Compound	System	Theory	Remark	Mean length of the bonds involved in the stretch [Å]
α-cristobalite SiO2(101) with 4.9 NH2 per nm²	band of the Si-N stretch of NH2 bonded to Si (3 modes per cell) at the reacting site before the step N-H* + Hf(NEtMe)4 → N-Hf(NEtMe)3* + HNEtMe, 1.6 nm² cell	rev-vdW-DF2	one of several forms of this termination	1.719
otherwise H-terminated Si(111)	band of the antisymmetric Si-H stretch of SiH2 bonded to two Si (one mode per cell) at the reacting site after the step Si2H6(g) → Si2H5* + H* (at two neighbouring top atoms (bare Si and bare Si)), 1.2 nm² cell	rev-vdW-DF2	the product may have lower forms	1.502